With CCSD(T)//ωB97X-D3(BJ), we obtain for the gas-phase dissociative ionization e⁻ + NtBu → (CH3)2CN⁺ (rearranged) + CH3 + 2 e⁻ (parent molecule: tert-butylnitrene) (remark: not checked against measurements) a minimum energy thermochemically required for the reaction at 0 K of 7.00 eV.

With B3LYP-D4/C-PCM, we obtain for the first transition state in the aqueous oxidation of the Si-C bond of Si(OH)3-CH2SiH3 (a cluster model of SiC or SiCO) by H2SO5 (3 further explicit waters, etchant at 1 mol/L, its parts already together, multistep oxidation; at this point: Si-O forms and 2 H transfers) a Si–C(leaving group) distance of 1.845 angstrom, a magnitude of the imaginary frequency ν‡ of 78 cm^-1, an internuclear distance of the nascent Si–O bond of 2.316 angstrom and a ∠(forming bond, bond to LG) of 82 degrees.

Calculations on the reaction SiCl2(g) → SiCl2* (addition to dangling bonds; one Si atom bonds to the bare site) at a bare C atom at a step's edge on H-precovered 4H-SiC(0001) surface with bilayer steps, bare only where the reaction needs open sites (H on an adjacent C, 2.62 nm² surface cell) with RPBE//r2SCAN+rVV10 (remark: not checked against measurements) yield a binding energy before reaction (negative if bound) of 0.14 eV and a reaction energy relative to the separated reactants of -0.72 eV.

With r2SCAN+rVV10, we obtain for Pca2₁ Hf0.5Zr0.5O2 with 12.5% Sb on cation sites, compensated by vacancies on 3.12% of O sites (fully relaxed, single Hf14Zr14Sb4O62 SQS) an effective coordination number around Sb of 4.7, a mean bond distance of Sb to its bonded neighbours of 2.142 angstrom, an effective coordination number around Hf of 6.5, a mean bond distance of Hf to its bonded neighbours of 2.123 angstrom, an effective coordination number around Zr of 6.4 and a mean bond distance of Zr to its bonded neighbours of 2.134 angstrom.

With PBEsol (partly with r2SCAN force constants) + T-matrix and Boltzmann transport, we obtain for substitutional Sn on the B site in c-BN (q = +1, defect density 1×10²⁰ cm⁻³, without phonon-carrier scattering) (remark: the same calculation in r2SCAN missed its lab check on dopants that give free carriers; from a small supercell, whose images affect the defect strongly) a ⟨τ_ph-def⁻¹⟩ at 3 THz (mass difference only) of 2.8 ns⁻¹, a ⟨τ_ph-def⁻¹⟩ at 4 THz (mass difference only) of 14 ns⁻¹, a ⟨τ_ph-def⁻¹⟩ at 6 THz (mass difference only) of 620 ns⁻¹, a ⟨τ_ph-def⁻¹⟩ at 8 THz (mass difference only) of 250 ns⁻¹, a ⟨τ_ph-def⁻¹⟩ at 12 THz (mass difference only) of 65 ns⁻¹ and a ⟨τ_ph-def⁻¹⟩ at 16 THz (mass difference only) of 61 ns⁻¹.

Calculations on the reaction O-H* + HfCp(NMe2)3 → O-Hf(C5H5)(NMe2)2* + HNMe2 (HfCp(NMe2)3 = (cyclopentadienyl)tris(dimethylamido)hafnium) at a full inhibitor layer of methanethiol (bound by MeSH + OH* → CH3S* + H2O; 3.3 per nm²), less one molecule per cell, on amorphous HfO2 with 6.7 OH per nm² (1.19 nm² cell) with optB88-vdW//r2SCAN+rVV10 (remark: not checked against measurements; one patch of a glass that a learned potential made) yield an E_TS relative to the separated reactants of -1.08 eV, a ΔE‡ (from the adsorbed state) of 0.37 eV, an inhibitor-induced shift in transition-state energy (inhibited minus uninhibited surface, each at its best site) of 0.65 eV and a ΔE_rxn (separated reactants → separated products) of -1.17 eV.

Calculations on a 6-atom Ta cluster on hydroxylated α-Al2O3(0001), with 15.3 bridging OH per nm² (unreacted with the surface) with rev-vdW-DF2 (remark: the same calculation in r2SCAN+rVV10 missed its lab check; may include a change of the surface itself; rests on an intact structure that is metastable against reacting with the surface; the flat form isn't level) yield an energy of the heaped or upright form less the flat-lying form of -3.64 eV.

Calculations on the reaction Al(CH3CH(CH2)CH3)2(iPr-amd)* → Al(CH3CH(CH2)CH3)(iPr-amd)* + CH3CH(CH2)CH3* on Al/Co-terminated CoAl(110) (iPr-amd: N,N'-diisopropylacetamidinate) with harmonic transition-state theory on rev-vdW-DF2 (remark: this method missed its lab check on barriers; further bonds break past the saddle) yield a base-10 logarithm of the forward reaction rate constant in s⁻¹ at 200 °C of 12.6, a base-10 logarithm of the forward reaction rate constant in s⁻¹ at 300 °C of 12.7, a base-10 logarithm of the forward reaction rate constant in s⁻¹ at 400 °C of 12.8, a log10(k_rev/s⁻¹) at 300 °C, per site at unit coverages of 1.5 and a reactive sticking coefficient at 300 °C (log10) of 0.0.

Calculations on the bimolecular oxidative-addition reaction between Ru(CO)4(g) and CH3OH(g) producing RuH(CH3O)(CO)4(g) with PBE0-D3(BJ)//ωB97X-D3(BJ) (remark: the same calculation in ωB97M-V missed its lab check on activation energies) yield a H(TS) − H(separated reactants) at 298 K on the singlet (S = 0) surface of 72.9 kJ/mol.

With rev-vdW-DF2 on r2SCAN+rVV10 geometries, we obtain for the reaction Si-O + H2 → Si-H + H-O of one molecule with one Si-O bond in FSG (SiOF) with 7 at.% F (modeled as Si36F8O68) (attack at the Si of one SiO4 unit, 1.62 Å bond taken as typical, leaving O shared by 2 Si with a bridging angle of 150°) (remark: barely checked against measurements; the glass is a bond-switching model; probably about 0.2 eV too low, to judge by coupled cluster on molecules) a ΔE‡ (relative to the separated gas molecule and glass) of 2.59 eV and an activation energy E_a from the lowest-energy pre-reaction state at the bond of 2.73 eV.

With r2SCAN+rVV10, we obtain for one triplet O2 molecule in densified amorphous SiO2 network (at the limiting constriction of one model cell, a ring with 8 Si and 8 O, centered 1.65 Å from the closest atom of the gas-free glass, tightest contact O–O at 2.43 Å) (remark: not checked against measurements; the glass is a bond-switching model; the search can miss sites where the gas takes an electron or reacts) a permeation barrier (highest point on the lowest-barrier path through the glass, relative to the free gas) of 1.26 eV, a migration barrier from the lowest-energy site to the highest saddle point on the most favorable path through the glass of 1.51 eV and a zero-point energy (ZPE) correction to the energy barrier for permeation of 0.06 eV.

Calculations on fluorine abstraction from adsorbed Al(N(CH3)2)2F by the aluminum-terminated (110) face of gamma-TiAl to leave Al(N(CH3)2)2 and F on the surface with optB88-vdW//rev-vdW-DF2 (remark: the same calculation in rev-vdW-DF2 missed its lab check) yield a forward activation barrier from the adsorbed reactant of 0.65 eV and an apparent activation barrier, referenced to the gas-phase reactant of -2.29 eV.

With rev-vdW-DF2, we obtain for Ta(NtBu)(NMe2)3 adsorbed on bare Cu(111) (molecularly adsorbed at 0.67 per nm²) (remark: the same calculation in r2SCAN+rVV10 missed its lab check) an adsorption energy, defined as E(adsorbate/surface) − E(surface) − E(free adsorbate) of -1.43 eV.

With r2SCAN+rVV10, we obtain for the reaction SiCl3* → SiCl2* + Cl* (decomposition of an adsorbed fragment; the group's Cl moves to a surface Si atom that is two bonds from its site, and its Si atom bonds to a surface Si atom that is two bonds from its site) at the two atoms of one dimer (Si-SiCl3 and Si-Cl) on otherwise clean Si(001)-2×1 (2.36 nm² cell) a TS distance between the Cl and Si atoms that become bonded of 2.12 angstrom, a R(Si-Si) in the transition-state geometry, new bond of 3.98 angstrom, a d(Si–Cl) at the TS (bond cleaved) of 3.66 angstrom and a lower bound on the imaginary vibrational wavenumber of the transition state of 85 cm^-1.

Calculations on a pair of neutral Li and Ir atoms in vacuum (lowest state found, impact parameter b = 0, vs. E_cm) with scalar-relativistic ωB97M-V (remark: not checked against measurements) yield a minimum interatomic separation R_min in a collision at 300 eV of 0.536 angstrom, a minimum interatomic separation R_min in a collision at 1000 eV of 0.3531 angstrom and a minimum interatomic separation R_min in a collision at 3000 eV of 0.2214 angstrom.

Calculations on the gas-phase dissociative ionization e⁻ + SiH3(dmp) → SiH3⁺ + dmp + 2 e⁻ (dmp: 3-dimethylaminopropyl) with B2GP-PLYP-D3(BJ)//ωB97X-D3(BJ) (remark: not checked against measurements) yield a minimum energy thermochemically required for the reaction at 0 K of 11.62 eV.